Calculated properties

Compound & System & Method & Harmonic mean of the directional hole effective masses [mₑ] \\
\hline
BiSnSbTe$_{4}$ & 2D sheet & BLYP & 0.599 \\